Simulation summary

With r²SCAN, we obtain for a single iridium impurity atom in orthorhombic ordered W0.5Mo0.5 in Cmmm, No. 65 an Ir solution enthalpy of 0.51 eV, a solution energy of Ir at the solubility limit of 1.19 eV, a volume change per Ir solute atom of -1.5 Å³ and an E_bind(Ir–vac) of 0.69 eV.